Calculated properties

HfCrN2 (P3m1), on the lattice of HfWN2; GGA-PBE; near-Fermi-level density of states (DOS, window half-width ≈ 0.2 eV) 0.719 states/eV per atom; average Fermi velocity 2.575 10⁵ m/s; near-E_F spin polarization -31.19 %; largest atomic spin magnetic moment 2.171 μ_B